Computed values

We ran vdW-DF2 on Ru(0001) with adsorbed WCl5 and no other surface species or termination layer (coverage 0.99 per nm², intact) (remark: at best metastable, as a reacted form is lower in r2SCAN+rVV10) and found that its shortest W(adsorbate)-Ru(surface) bond length is 2.55 Å.